| formula | symmetry | system | method | remark | result |
|---|---|---|---|---|---|
| P21/c-ZrO2 | - | clamped to the polar phase's (001) plane at -2% biaxial strain, in its own lowest orientation | r2SCAN+rVV10 | not checked against measurements | ΔE vs. polar Pca21 film -26.5 meV per formula unit |
| free-standing (-111) slab of monoclinic (P21/c) Hf0.5Zr0.5O2 with 3 cation layers | - | Hf and Zr in alternate planes, with 4 H2O taken up on each face per 44 Å² cell | r2SCAN+rVV10 | not checked against measurements | interlayer relaxation between cation layers 1 and 2 relative to the bulk (numbered from the surface, averaged over both faces) -0.2 % |
| CHC adsorbed on Si-terminated TiSi(210) (axes b < c < a) | - | - | rev-vdW-DF2 | - | adsorbate net charge from Bader charge analysis -2.01 e; work-function difference between the surface with and without the adsorbate, one adsorbate per 0.97 nm² -0.08 eV; wavenumber of the stiffest harmonic adsorbate mode 3012 cm⁻¹ |
| bare C54 TiSi2(001) surface | - | tricarbonyl(trimethylenemethane)ruthenium adsorbed on a full inhibitor layer of bis(dimethylamino)dimethylsilane (bound by SiMe2(NMe2)2 → SiC4H12N* + C2H6N*; 1.3 per nm²), 1.57 nm² cell | r2SCAN+rVV10 | the slab has a lower form | nearest-neighbor distance from the molecule's O to surface Ti 2.07 Å; nearest-neighbor distance from the molecule's C to surface Ti 2.17 Å; precursor Ru height above the top non-hydrogen atom of the undisturbed layer 0.1 Å |
| Nb-doped 2H-MoSe2 (P63/mmc, 12.5% of Mo sites substituted, 2.0×10²¹ cm⁻³) | - | bulk layered crystal, periodic array of neutral dopants, at the undoped r2SCAN+rVV10 lattice, no spin-orbit coupling | r2SCAN on r2SCAN+rVV10 geometries | the same calculation in HSE06 missed its lab check | theoretical Δ(E_C − E_V) on doping for the host-like band edges -0.084 eV |
| HCl/In2O3(111) (bixbyite phase, coverage 1.7 nm⁻², clean starting surface) | - | removal of one surface atom as H2O(g), 1.78 nm² cell | HSE06//r2SCAN+rVV10 | not checked against measurements; an upper bound | energy required for removal at the least strongly held site found, any ligands being taken from the surface 2.37 eV |
| a-InGaZnO (In:Ga:Zn = 1:3:2) | - | O atom (bonded to 1 In, 1 Ga and 1 Zn; 3.24 Å from the defect) at an O vacancy (charge +2; the missing O was bonded to 1 In and 2 Ga; nearest metals Ga at 2.3 Å, In at 2.3 Å, Ga at 2.8 Å, Ga at 3.2 Å and Ga at 3.2 Å) | DFT-r2SCAN | such values missed their lab check; a learned potential made the glass | ¹⁷O quadrupolar coupling constant C_Q 6.19 MHz; η (EFG) 0.62 |
| Cl-decorated O vacancy near the interface of amorphous SiO2 on amorphous InGaZnO4 | - | 1.2 Å into the amorphous InGaZnO4 from interface 2 | DFT-r2SCAN | one site in one model; shallow levels aren't counted | lowest-formation-energy charge state across the whole amorphous InGaZnO4 band gap 1 e |
| an adlayer of C6H6 on Al-terminated Al3Ti(110) | - | 1.87 nm² cell | optB88-vdW//rev-vdW-DF2 | not checked against measurements; at best metastable in rev-vdW-DF2; a forced packing, past saturation; lies above a mixture of thinner and denser layers in rev-vdW-DF2 | average E_ads at 3.7 adsorbates/nm², negative for exothermic adsorption 0.71 eV |
| methylated amorphous SiO2 (a model of SiOCH), with 2.8 Si-CH3 and 1.4 OH per nm² | - | reaction O-H* + Ru(cymene)(chd) → O-Ru(chd)(cymene·H)* (Ru(cymene)(chd) = (1,3-cyclohexadiene)(p-cymene)ruthenium) at a full inhibitor layer of (dimethylamino)trimethylsilane (bound by SiMe3(NMe2) + H* → SiC3H9* + C2H7N; 0.7 per nm²), 1.45 nm² cell | HSE06-D3(BJ)//r2SCAN+rVV10 | not checked against measurements; one patch of a glass that a learned potential made; the slab may have a lower form | ΔE, separated reactants → adsorbed products 0.62 eV |
| amorphous HfOF2 | - | reaction Hf(CH3)2* + 2 F* → Hf vacancy + HfF2(CH3)2(g) at a top Hf atom (originally bonded to 6 F), 1.39 nm² cell | r2SCAN+rVV10 | not checked against measurements; one site of one small amorphous model | desorption energy of the etching product 2.69 eV |
| gallium zinc oxide (amorphous, 1 Ga per 5 Zn) | - | H atom (neighbours Zn at 1.67 Å (which has 3 O), Zn at 1.74 Å (3 O); nearest O at 2.90 and 2.92 Å) at an O vacancy holding one H (charge -1; as H on metal; the missing O was bonded to 1 Ga and 2 Zn; nearest metals Zn at 1.8 Å, Zn at 2.1 Å, Zn at 2.7 Å, Zn at 2.7 Å and Ga at 2.9 Å) | HSE06 on r2SCAN geometries | such values missed their lab check, which had only other elements; a learned potential made the glass; metals trap two of the electrons, and in HSE06 such forms are almost never as stable as charge +1 | ²H quadrupole coupling constant C_Q 0.052 MHz; η (EFG) 0.57 |
| Pt5Ca | #191 | r2SCAN structure | DFT-HSE06 | - | Sharvin conductance per unit area through the (0001) plane 0.743 ×10¹⁵ S/m²; Sharvin conductance per unit area through the (10-10) plane 0.525 ×10¹⁵ S/m²; Sharvin conductance per unit area through the (11-20) plane 0.536 ×10¹⁵ S/m²; Sharvin conductance per unit area through the (10-11) plane 0.724 ×10¹⁵ S/m² |
| atomic O/Al(111), clean surface | - | coverage 0.91 per nm² | rev-vdW-DF2 | - | shortest adsorbate–surface O–Al distance 1.85 Å |
| gaseous SnF2Cl⁺ | - | singlet, cation of: chlorodifluorotin | ωB97X-D3(BJ) | - | ZPE 0.146 eV |
| substitutional N on the O site in amorphous In-Zn-O (In:Zn = 2:1) | - | mean over sites, Fermi level at the conduction band minimum, against ½N2 and ½O2 | DD-PBE0 | a learned potential made the glass; not checked against measurements, and a related check on crystals missed; a single hole may be bound too weakly | E_form, charge state 0 4.74 eV |